Simulation summary

We ran HSE06 hybrid DFT on Ag2GaAlS4 [I-4] (temperature: 300) and found that its c-axis lattice thermal conductivity at 300 K from the Boltzmann transport equation with HSE06 is 1.13 W/(m K). When Zr2Zn2In [Cmmm] is calculated with isotropic Eliashberg theory in r2SCAN, the isotropic Eliashberg T_c is 0.0 K. We ran HSE06 hybrid DFT on V2Si2O7 [P-1] and found that its Λ_50 at 300 K (phonon BTE, HSE06) is 20.5 nm, its relative weight of the four-phonon channel in the scattering of phonons that carry heat, from HSE06-based Boltzmann transport at 300 K is 15.2 % and its HSE06 isotope effect P = κ_pure/κ_nat − 1 on the lattice thermal conductivity at 300 K is 0.15 %. We ran r2SCAN meta-GGA on the (011) surface plane of Cu2ZnSnTe2Se2 [P1] and found that its γ_surf is 0.38 J m⁻².